Calculated properties

PET-OMAD-S+D3(BJ) (machine-learned potential) run on W4S7Te (P3m1), +3% uniaxial strain along [11-20] finished: V/N = 18 Å³ per atom